According to r2SCAN, ZnAl2Se3S [Cm] has a mean distance from Se to its 3 nearest neighbours of 2.421 Å and a mean distance from S to its 3 nearest neighbours of 2.309 Å.

According to r²SCAN+D3(BJ), monoclinic Zn3Sb6SeS2 [Cm, #8] has a mean distance from Se to its 3 nearest neighbours of 2.446 Å and a mean distance from S to its 3 nearest neighbours of 2.313 Å.